Relaxed structures from a DFT study of these cases:
- N on Si's site with added H near the interface of SiO2 on Si(001) (model 2)
- N on Si's site near the interface of SiO2 on Si(001) (model 2)

They can include metastable forms and reference structures, such as a clean host or a free molecule. Learned potentials proposed many of the starting structures, and made any amorphous part.

A periodic cell (H7NO84Si166, charge -2), relaxed in r2SCAN:
258
Lattice="12.1738 0 0 0 12.1738 0 0.0833 -0.0539 29.9199" pbc="T T T"
H 12.107 8.171 0.046
Si 9.066 6.943 0.21
Si 7.031 10.742 0.544
Si 4.104 5.233 0.66
O 7.846 7.924 0.657
Si 0.939 0.401 0.816
O 8.603 5.563 0.917
O 3.849 6.783 1.043
H 3.537 1.22 1.088
Si 10.068 2.996 1.09
Si 11.162 7.743 1.092
O 2.048 11.409 1.131
Si 4.92 1.752 1.211
Si 0.03 4.085 1.221
Si 10.912 11.632 1.248
Si 7.316 8.829 1.942
O 2.987 9.084 1.869
Si 6.15 0.044 2.212
Si 8.735 4.574 2.223
Si 1.139 2.32 2.298
Si 4.738 3.745 2.364
Si 3.538 7.634 2.406
Si 2.516 10.548 2.446
Si 9.924 1.134 2.476
Si 12.057 6.054 2.462
Si 10.992 9.644 2.46
Si 6.743 4.25 3.529
Si 5.588 7.977 3.497
Si 7.936 0.641 3.636
Si 9.034 9.167 3.618
Si 4.357 11.475 3.61
Si 2.964 2.982 3.679
Si 1.802 6.655 3.7
Si 10.274 5.434 3.814
Si 0.641 10.202 3.82
Si 11.651 1.789 3.873
Si 6.132 6.102 4.89
Si 3.685 1.138 4.974
Si 7.312 2.454 4.99
Si 2.395 4.815 5.047
Si 9.637 7.32 5.038
Si 4.946 9.689 5.011
Si 8.496 10.969 5.018
Si 0.055 12.081 5.127
Si 10.972 3.63 5.154
Si 1.226 8.407 5.161
Si 4.297 5.446 6.305
Si 1.904 0.531 6.416
Si 5.494 1.796 6.353
Si 9.116 3.006 6.427
Si 7.857 6.671 6.401
Si 11.505 7.85 6.42
Si 3.111 9.062 6.396
Si 6.712 10.326 6.407
Si 10.344 11.507 6.402
Si 0.622 4.238 6.479
Si 4.891 3.626 7.717
Si 3.686 7.238 7.74
Si 6.101 12.147 7.743
Si 9.745 1.16 7.759
Si 1.262 2.367 7.765
Si 8.5 4.843 7.769
Si 12.146 6.053 7.81
Si 7.287 8.493 7.772
Si 10.942 9.683 7.771
Si 2.494 10.883 7.771
Si 7.931 0.541 9.111
Si 11.596 1.745 9.107
Si 3.08 2.998 9.116
Si 6.693 4.209 9.136
Si 1.84 6.667 9.112
Si 5.471 7.873 9.132
Si 9.123 9.073 9.128
Si 0.631 10.27 9.099
Si 4.3 11.523 9.129
Si 10.322 5.434 9.152
Si 10.953 3.57 10.449
Si 3.679 1.16 10.493
Si 7.297 2.34 10.473
Si 2.464 4.836 10.456
Si 6.105 6.062 10.487
Si 9.743 7.28 10.514
Si 1.238 8.476 10.505
Si 4.868 9.699 10.502
Si 8.524 10.894 10.488
Si 12.195 12.074 10.471
Si 1.851 0.484 11.833
Si 9.134 2.934 11.806
Si 0.612 4.221 11.767
Si 4.289 5.436 11.837
Si 6.703 10.294 11.847
Si 10.37 11.464 11.843
Si 5.494 1.735 11.883
Si 7.918 6.692 11.863
Si 11.574 7.898 11.88
Si 3.053 9.084 11.885
Si 1.224 2.365 13.057
Si 8.507 4.785 13.094
Si 9.715 1.091 13.183
Si 4.938 3.612 13.183
Si 12.197 6.034 13.16
Si 3.738 7.267 13.215
Si 7.332 8.538 13.254
Si 10.995 9.717 13.321
Si 2.422 10.861 13.316
Si 6.019 12.036 13.267
Si 11.594 1.765 14.425
Si 3.054 2.914 14.377
Si 10.305 5.408 14.432
Si 1.865 6.658 14.479
Si 7.871 0.47 14.562
Si 6.767 4.249 14.56
Si 5.578 7.808 14.621
Si 9.149 9.154 14.68
Si 4.25 11.311 14.735
Si 0.605 10.358 14.781
Si 10.888 3.544 15.745
Si 2.494 4.75 15.669
Si 3.638 1.134 15.8
Si 7.335 2.361 15.813
Si 9.486 7.122 15.835
Si 1.16 8.368 15.987
Si 0.044 0.207 16.057
Si 6.467 6.109 16.051
Si 8.512 10.983 16.129
Si 4.837 9.401 16.188
O 8.024 6.634 16.444
Si 0.518 4.402 16.885
Si 5.376 2.055 17.041
Si 9.256 2.583 17.126
Si 11.516 7.29 17.093
Si 10.114 0.31 17.21
N 5.459 5.907 17.304
Si 1.896 1.074 17.362
O 4.832 3.482 17.439
Si 4 5.042 17.468
O 12.076 5.814 17.463
Si 3.062 8.172 17.466
Si 6.721 10.091 17.516
O 3.088 6.596 17.743
O 5.731 1.111 18.345
H 2.232 12.113 18.263
Si 1.721 3.327 18.506
O 8.991 3.384 18.569
O 11.401 7.954 18.576
O 3 4.305 18.715
Si 5.979 11.805 18.942
O 2.978 8.844 18.974
O 10.11 10.172 19.024
Si 10.585 11.682 19.339
O 8.867 7.957 19.382
Si 7.364 8.642 19.389
Si 10.317 8.659 19.506
O 6.293 7.475 19.691
O 4.606 11.337 19.683
O 12.157 11.746 19.803
H 5.057 5.212 19.864
O 1.025 3.15 19.982
O 7.129 11.918 20.088
Si 9.051 3.275 20.18
Si 2.958 8.396 20.531
O 9.734 -0.019 20.647
O 10.602 3.026 20.565
Si 5.403 6.444 20.552
H 7.353 9.526 20.577
O 8.157 2.042 20.69
O 2.409 0.03 20.851
Si 8.228 0.467 20.999
O 8.412 4.535 21.002
O 4.026 7.242 20.956
O 1.451 7.988 20.971
O 10.98 8.72 20.978
Si 3.728 11.262 21.021
Si 0.816 -0.016 21.136
Si 12.109 2.869 21.116
O 3.318 9.742 21.366
O 0.238 1.386 21.69
Si 12.203 7.964 21.716
O 11.727 6.421 21.81
O 6.312 5.946 21.853
Si 7.387 4.802 22.247
O 0.635 11.046 22.279
O 4.641 11.758 22.263
H 7.968 0.201 22.419
O 0.066 3.875 22.369
O 6.636 3.418 22.699
Si 12.002 5.341 22.96
O 0.113 8.678 23.186
Si 12.226 10.258 23.535
O 8.235 5.244 23.578
O 1.154 5.826 23.733
Si 4.632 0.055 23.792
O 4.988 1.624 23.784
O 10.712 10.788 23.78
O 10.808 5.392 24.038
Si 6.163 2.681 24.058
O 3.166 11.956 24.429
Si 9.424 4.833 24.6
O 9.588 3.219 24.728
O 5.72 11.457 24.698
O 7.374 1.886 24.806
O 8.217 10.682 24.792
O 5.594 6.408 24.942
O 0.967 10.55 24.855
O 3.254 5.194 24.994
O 6.331 8.921 24.965
Si 9.744 11.13 25.021
O 5.563 3.8 25.053
O 9.699 0.572 25.234
Si 1.673 5.407 25.182
Si 8.87 1.953 25.427
Si 6.743 10.428 25.374
Si 4.768 5.122 25.471
Si 2.393 11.009 25.476
O 0.988 3.982 25.599
Si 6.042 7.638 25.883
O 3.303 9.726 25.871
O 9.188 5.485 26.07
O 1.328 6.615 26.215
O 10.328 10.202 26.212
O 2.915 2.46 26.584
O 7.364 7.264 26.737
O 0.456 1.561 26.815
Si 1.377 2.919 26.765
O 4.85 7.937 26.934
O 2.162 11.769 26.885
O 8.793 2.254 27.014
O 6.702 10.536 27.009
O 4.746 5.173 27.093
H 3.629 2.686 27.19
Si 8.271 6.041 27.274
Si 3.724 9.03 27.28
O 12.025 8.502 27.482
Si 1.107 7.438 27.593
Si 11.138 9.879 27.559
Si 0.912 0.237 27.67
O 7.309 4.822 27.763
O 2.425 8.327 27.938
O 12.021 11.21 27.854
O 5.431 2.925 28.067
O 1.113 3.709 28.135
Si 5.772 4.517 28.139
O 5.526 0.305 28.258
O 4.414 10.087 28.309
Si 5.843 10.877 28.369
O 9.275 0.154 28.483
Si 8.887 1.728 28.523
O 9.153 6.599 28.518
O 0.936 6.29 28.743
O 10.006 9.788 28.741
Si 5.874 1.687 29.035
O 1.278 0.749 29.166
O 7.468 1.849 29.281
Si 1.308 4.788 29.3
O 9.9 2.636 29.393
O 5.486 5.127 29.599
Si 9.393 11.092 29.571
O 2.886 4.699 29.731

A periodic cell (H7NO84Si166, charge -2), relaxed in r2SCAN:
258
Lattice="12.1738 0 0 0 12.1738 0 0.0833 -0.0539 29.9199" pbc="T T T"
H 12.095 8.162 0.091
Si 9.055 6.935 0.233
Si 4.064 5.206 0.634
Si 7.021 10.726 0.562
O 7.826 7.904 0.688
Si 0.9 0.388 0.851
O 8.593 5.548 0.936
O 3.767 6.744 1.05
H 3.502 1.201 1.101
Si 10.05 2.982 1.147
Si 11.139 7.736 1.127
Si 4.884 1.734 1.216
O 2.01 11.396 1.16
Si 0.009 4.08 1.254
Si 10.883 11.616 1.289
O 2.941 9.062 1.892
Si 7.285 8.815 1.958
Si 6.119 0.03 2.224
Si 8.702 4.567 2.244
Si 1.101 2.307 2.333
Si 4.698 3.732 2.36
Si 3.491 7.605 2.411
Si 9.889 1.115 2.519
Si 12.021 6.044 2.497
Si 10.96 9.631 2.499
Si 2.48 10.53 2.467
Si 6.697 4.239 3.535
Si 5.545 7.957 3.498
Si 8.994 9.155 3.643
Si 4.323 11.461 3.624
Si 7.891 0.628 3.662
Si 2.931 2.974 3.693
Si 1.763 6.644 3.728
Si 10.233 5.424 3.841
Si 11.614 1.774 3.909
Si 0.608 10.192 3.852
Si 6.082 6.087 4.899
Si 3.64 1.126 4.99
Si 7.259 2.446 5.005
Si 4.904 9.668 5.017
Si 8.45 10.955 5.042
Si 2.349 4.799 5.067
Si 9.594 7.311 5.06
Si 10.919 3.615 5.181
Si 1.188 8.395 5.187
Si 0.016 12.068 5.161
Si 4.248 5.435 6.32
Si 1.862 0.525 6.445
Si 5.443 1.788 6.372
Si 9.055 2.997 6.449
Si 7.805 6.662 6.409
Si 11.461 7.839 6.438
Si 3.075 9.048 6.414
Si 6.662 10.309 6.423
Si 10.297 11.494 6.426
Si 0.569 4.227 6.498
Si 4.833 3.619 7.737
Si 9.683 1.147 7.777
Si 1.206 2.364 7.792
Si 8.439 4.841 7.783
Si 12.09 6.042 7.828
Si 3.636 7.221 7.758
Si 7.233 8.475 7.786
Si 10.895 9.666 7.791
Si 2.454 10.867 7.787
Si 6.045 12.134 7.756
Si 7.868 0.524 9.129
Si 11.527 1.745 9.123
Si 3.021 3.003 9.143
Si 1.785 6.649 9.126
Si 9.069 9.052 9.141
Si 0.591 10.25 9.107
Si 6.631 4.217 9.152
Si 10.257 5.434 9.166
Si 5.419 7.854 9.15
Si 4.251 11.514 9.151
Si 3.62 1.159 10.505
Si 7.247 2.348 10.466
Si 10.886 3.581 10.466
Si 2.408 4.841 10.497
Si 6.037 6.057 10.53
Si 9.666 7.266 10.545
Si 1.17 8.446 10.519
Si 4.811 9.677 10.513
Si 8.458 10.865 10.497
Si 12.14 12.062 10.454
Si 1.774 0.489 11.826
Si 9.066 2.948 11.818
Si 0.541 4.231 11.792
Si 10.322 11.436 11.816
Si 5.449 1.762 11.865
Si 4.223 5.451 11.902
Si 7.844 6.68 11.917
Si 11.5 7.876 11.903
Si 2.989 9.054 11.881
Si 6.641 10.249 11.867
Si 9.713 1.087 13.121
Si 1.161 2.372 13.065
Si 4.891 3.61 13.217
Si 8.423 4.774 13.157
Si 12.106 6.022 13.209
Si 5.993 12.06 13.197
Si 3.654 7.287 13.297
Si 7.23 8.503 13.339
Si 10.889 9.694 13.323
Si 2.31 10.832 13.259
Si 7.901 0.423 14.447
Si 11.542 1.763 14.434
Si 2.988 2.928 14.386
Si 10.227 5.369 14.5
Si 1.748 6.708 14.538
Si 4.171 11.363 14.559
Si 6.69 4.233 14.654
Si 9.068 9.105 14.736
Si 5.457 7.857 14.775
Si 0.499 10.331 14.753
Si 3.526 1.065 15.726
Si 7.407 2.259 15.737
Si 2.411 4.787 15.668
Si 10.841 3.505 15.816
Si 9.384 7.065 15.914
Si 12.149 0.157 16.017
Si 0.956 8.386 16.05
Si 4.743 9.686 16.135
Si 8.464 11.005 16.092
Si 6.351 6.105 16.184
O 7.912 6.604 16.546
Si 5.413 1.826 16.824
O 5.001 3.374 16.752
Si 0.516 4.321 16.939
Si 10.087 0.229 17.201
Si 9.227 2.466 17.187
Si 1.838 0.933 17.337
Si 4.119 4.615 17.272
Si 11.361 7.168 17.258
Si 2.874 8.747 17.403
N 5.333 5.775 17.497
O 12.154 5.773 17.471
Si 6.599 10.433 17.476
O 3.437 7.301 17.863
H 2.193 11.971 18.219
O 5.546 1.361 18.381
Si 1.786 3.137 18.472
O 3.228 3.931 18.495
O 8.848 3.132 18.646
O 10.755 9.957 18.719
O 10.96 7.447 18.807
O 2.43 9.519 18.786
Si 4.65 6.872 19.016
O 6.079 7.695 18.981
Si 5.903 12.078 19.003
Si 10.688 11.493 19.238
Si 7.043 8.922 19.288
O 8.617 8.501 19.411
Si 10.204 8.665 19.531
O 4.56 11.547 19.741
H 4.498 5.627 19.76
O 12.146 11.923 19.829
O 1.325 3.124 20.032
O 7.076 0.125 20.088
Si 9.286 3.18 20.224
O 10.91 3.283 20.168
O 3.871 7.819 20.235
Si 2.664 8.838 20.276
O 9.572 11.49 20.426
H 6.693 9.603 20.555
O 1.226 8.254 20.766
O 2.37 0.345 20.889
O 8.945 1.772 20.932
Si 8.39 0.274 21.005
Si 0.065 3.024 21.035
O 10.762 8.772 21.041
O 8.646 4.34 21.097
Si 3.636 11.502 21.061
Si 0.781 0.178 21.175
O 3.028 10.039 21.301
O 0.124 1.551 21.699
Si 12.094 8.111 21.692
O 6.472 5.793 21.825
O 11.75 6.555 21.884
Si 7.471 4.715 22.239
O 0.137 4.035 22.27
O 0.62 11.252 22.325
O 4.577 11.854 22.32
H 8.085 12.063 22.382
O 6.845 3.198 22.661
Si 12.053 5.441 22.99
O 0.131 8.83 23.137
Si 0.075 10.388 23.551
O 8.334 5.037 23.655
O 1.221 5.871 23.77
O 10.731 10.875 23.826
Si 4.651 0.098 23.867
O 5.057 1.641 23.909
Si 6.307 2.652 24.056
O 10.901 5.37 24.102
O 3.198 12.01 24.536
Si 9.525 4.761 24.663
O 5.738 11.429 24.703
O 8.251 10.723 24.834
O 7.48 1.849 24.872
O 9.776 3.162 24.895
O 5.615 6.447 24.926
O 0.996 10.611 24.876
O 5.723 3.833 25.003
O 3.327 5.118 24.982
O 6.396 8.929 24.992
Si 9.778 11.132 25.096
Si 1.757 5.38 25.191
O 9.778 0.545 25.424
Si 4.864 5.112 25.409
Si 6.778 10.436 25.396
Si 8.952 1.938 25.531
Si 2.418 11.026 25.536
O 1.073 3.949 25.595
Si 6.092 7.636 25.885
O 3.31 9.721 25.901
O 9.279 5.454 26.131
O 10.356 10.122 26.227
O 1.421 6.558 26.271
O 7.41 7.237 26.736
O 0.457 1.535 26.829
O 2.884 2.375 26.812
Si 1.359 2.907 26.805
O 4.817 5.141 27.044
O 4.907 7.946 26.952
O 6.727 10.548 27.036
O 2.168 11.735 26.968
O 8.771 2.257 27.111
H 3.641 2.867 27.142
Si 8.327 6.029 27.287
Si 3.76 9.013 27.295
O 12.075 8.481 27.514
Si 1.157 7.413 27.62
Si 11.162 9.841 27.584
Si 0.902 0.224 27.706
O 7.362 4.834 27.831
O 12.007 11.196 27.883
O 2.476 8.298 27.971
O 5.502 2.927 28.086
O 0.977 3.733 28.133
Si 5.815 4.524 28.134
O 5.533 0.302 28.284
O 4.431 10.079 28.332
Si 5.852 10.876 28.38
O 9.272 0.126 28.528
O 9.181 6.616 28.548
Si 8.878 1.7 28.595
O 0.944 6.298 28.798
O 10.025 9.757 28.771
Si 5.881 1.683 29.057
O 1.224 0.751 29.21
Si 1.27 4.774 29.309
O 7.469 1.797 29.381
O 9.902 2.599 29.463
O 5.45 5.138 29.584
Si 9.394 11.054 29.595
O 2.857 4.637 29.708

A periodic cell (H7NO84Si166, charge -1, net moment 1 μB), relaxed in r2SCAN:
258
Lattice="12.1738 0 0 0 12.1738 0 0.0833 -0.0539 29.9199" pbc="T T T"
H 12.095 8.174 0.057
Si 9.046 6.949 0.219
Si 7.014 10.75 0.551
Si 4.088 5.243 0.668
O 7.829 7.934 0.666
Si 0.923 0.408 0.823
O 8.582 5.574 0.937
H 3.522 1.225 1.107
Si 10.051 3.004 1.097
O 3.841 6.794 1.055
Si 11.144 7.748 1.099
O 2.032 11.418 1.142
Si 4.905 1.76 1.22
Si 0.013 4.091 1.224
Si 10.896 11.639 1.255
Si 7.3 8.838 1.949
O 2.972 9.091 1.883
Si 6.136 0.052 2.221
Si 8.719 4.58 2.234
Si 1.122 2.328 2.306
Si 4.723 3.754 2.372
Si 3.525 7.641 2.416
Si 9.91 1.141 2.485
Si 12.039 6.059 2.47
Si 10.977 9.65 2.466
Si 2.5 10.556 2.455
Si 6.727 4.254 3.54
Si 5.574 7.984 3.507
Si 7.922 0.646 3.645
Si 9.02 9.172 3.625
Si 4.343 11.482 3.618
Si 2.949 2.989 3.686
Si 1.785 6.66 3.706
Si 10.259 5.436 3.825
Si 0.625 10.208 3.828
Si 11.636 1.795 3.881
Si 6.117 6.107 4.899
Si 3.67 1.145 4.982
Si 7.297 2.458 5
Si 9.623 7.326 5.046
Si 4.931 9.695 5.019
Si 8.483 10.973 5.026
Si 2.379 4.82 5.055
Si 0.041 12.087 5.135
Si 10.957 3.632 5.166
Si 1.21 8.413 5.168
Si 4.282 5.451 6.312
Si 1.89 0.535 6.424
Si 5.481 1.798 6.361
Si 9.1 3.007 6.439
Si 7.843 6.676 6.409
Si 11.491 7.855 6.428
Si 3.096 9.067 6.403
Si 6.699 10.33 6.414
Si 10.331 11.51 6.411
Si 0.607 4.243 6.489
Si 4.878 3.63 7.723
Si 3.671 7.243 7.746
Si 9.729 1.159 7.771
Si 1.248 2.371 7.773
Si 8.486 4.848 7.776
Si 12.131 6.06 7.818
Si 7.273 8.497 7.779
Si 10.93 9.687 7.78
Si 2.48 10.887 7.779
Si 6.088 12.149 7.752
Si 7.915 0.535 9.127
Si 11.583 1.745 9.114
Si 3.068 3 9.121
Si 6.679 4.213 9.142
Si 1.826 6.673 9.119
Si 5.455 7.878 9.138
Si 9.109 9.076 9.136
Si 0.62 10.275 9.108
Si 4.287 11.524 9.138
Si 10.308 5.438 9.161
Si 3.663 1.161 10.499
Si 7.284 2.342 10.477
Si 10.943 3.573 10.453
Si 2.45 4.839 10.457
Si 6.091 6.067 10.49
Si 9.733 7.286 10.521
Si 1.228 8.482 10.515
Si 4.855 9.7 10.514
Si 8.511 10.886 10.508
Si 12.181 12.077 10.481
Si 1.838 0.484 11.842
Si 9.126 2.925 11.806
Si 0.604 4.219 11.771
Si 4.273 5.443 11.837
Si 5.483 1.733 11.882
Si 7.903 6.698 11.866
Si 11.564 7.904 11.888
Si 3.041 9.093 11.9
Si 6.683 10.289 11.869
Si 10.361 11.463 11.858
Si 1.21 2.363 13.064
Si 8.518 4.792 13.079
Si 9.706 1.091 13.196
Si 4.909 3.611 13.175
Si 12.192 6.035 13.154
Si 3.711 7.263 13.225
Si 7.331 8.533 13.284
Si 10.995 9.718 13.337
Si 2.409 10.869 13.335
Si 6.011 12.045 13.276
Si 11.585 1.761 14.436
Si 3.04 2.908 14.387
Si 10.307 5.413 14.424
Si 6.771 4.211 14.515
Si 1.844 6.655 14.494
Si 7.86 0.475 14.574
Si 5.535 7.844 14.639
Si 9.149 9.168 14.701
Si 4.24 11.342 14.742
Si 0.601 10.355 14.81
Si 10.859 3.546 15.736
Si 2.446 4.731 15.67
Si 3.62 1.148 15.834
Si 7.321 2.365 15.833
Si 9.508 7.127 15.826
Si 6.518 6.099 15.931
Si 1.153 8.353 16.019
Si 12.198 0.206 16.077
Si 4.829 9.455 16.208
Si 8.505 10.997 16.152
O 8.031 6.622 16.41
Si 0.478 4.379 16.897
Si 5.372 2.051 17.071
Si 9.244 2.598 17.138
Si 11.506 7.277 17.128
Si 10.098 0.325 17.236
N 5.511 5.713 17.2
Si 1.873 1.059 17.389
O 4.829 3.482 17.509
Si 3.944 4.988 17.459
O 12.097 5.81 17.486
Si 3.081 8.2 17.477
Si 6.718 10.108 17.54
O 3.341 6.636 17.742
H 2.222 12.095 18.28
O 5.744 1.113 18.368
Si 1.67 3.301 18.521
O 8.988 3.423 18.563
O 11.346 7.914 18.613
O 2.932 4.323 18.701
O 2.921 8.829 18.987
O 10.122 10.174 19.012
Si 5.963 11.805 18.977
O 8.825 7.996 19.444
Si 7.301 8.623 19.404
Si 10.569 11.687 19.362
Si 10.29 8.67 19.539
O 6.251 7.402 19.578
O 4.571 11.347 19.682
O 12.138 11.772 19.821
H 4.985 5.203 19.858
O 0.998 3.145 20.002
O 7.094 11.89 20.14
Si 9.035 3.273 20.175
Si 5.373 6.431 20.535
O 8.124 2.031 20.628
O 10.579 2.991 20.56
Si 2.932 8.402 20.555
H 7.177 9.462 20.618
O 9.7 12.133 20.665
O 2.389 0.045 20.864
Si 8.204 0.474 21.016
O 8.406 4.526 21.007
O 4.024 7.262 20.955
O 1.434 7.982 21.001
O 10.971 8.749 20.998
Si 3.705 11.276 21.035
Si 12.079 2.865 21.14
Si 0.798 -0.008 21.163
O 3.294 9.754 21.369
O 0.221 1.391 21.725
Si 12.18 7.975 21.746
O 6.304 5.945 21.814
O 11.689 6.437 21.823
Si 7.375 4.803 22.247
O 0.619 11.041 22.288
O 4.628 11.764 22.268
H 7.957 0.261 22.445
O 12.19 3.89 22.372
O 6.623 3.422 22.698
Si 11.969 5.355 22.974
O 0.093 8.687 23.213
O 8.214 5.263 23.573
Si 12.206 10.27 23.557
O 1.13 5.832 23.731
Si 4.616 0.063 23.801
O 4.97 1.632 23.779
O 10.693 10.804 23.788
Si 6.142 2.69 24.062
O 10.782 5.409 24.055
O 3.147 11.964 24.429
Si 9.394 4.849 24.608
O 9.555 3.235 24.727
O 5.703 11.466 24.704
O 7.349 1.896 24.814
O 8.198 10.695 24.798
O 5.58 6.416 24.948
O 0.948 10.569 24.871
O 5.538 3.813 25.046
O 3.233 5.217 24.992
O 6.314 8.93 24.973
Si 9.723 11.145 25.031
O 9.678 0.588 25.237
Si 1.651 5.42 25.185
Si 8.847 1.967 25.434
Si 6.726 10.437 25.383
Si 4.745 5.134 25.475
Si 2.378 11.025 25.488
O 0.967 3.995 25.601
Si 6.022 7.647 25.892
O 3.284 9.74 25.881
O 9.154 5.498 26.074
O 1.303 6.629 26.214
O 10.309 10.217 26.219
O 2.902 2.481 26.559
O 0.44 1.573 26.822
Si 1.364 2.93 26.763
O 7.338 7.276 26.755
O 4.823 7.942 26.936
O 2.151 11.788 26.895
O 8.776 2.268 27.02
O 6.684 10.546 27.018
O 4.721 5.177 27.095
H 3.611 2.666 27.185
Si 8.243 6.05 27.286
Si 3.702 9.037 27.287
O 12.002 8.511 27.488
Si 1.084 7.447 27.595
Si 11.121 9.891 27.566
Si 0.895 0.25 27.678
O 7.284 4.826 27.768
O 2.402 8.336 27.943
O 12.007 11.22 27.86
O 5.406 2.929 28.074
O 1.115 3.715 28.138
Si 5.747 4.522 28.142
O 5.502 0.31 28.27
O 4.396 10.089 28.319
Si 5.822 10.883 28.377
O 9.257 0.164 28.49
Si 8.868 1.739 28.529
O 9.13 6.6 28.53
O 0.914 6.296 28.744
O 9.99 9.799 28.749
Si 5.854 1.694 29.041
O 1.261 0.759 29.176
O 7.447 1.856 29.285
Si 1.292 4.797 29.302
O 9.879 2.646 29.403
O 5.465 5.132 29.603
Si 9.375 11.103 29.577
O 2.864 4.713 29.75
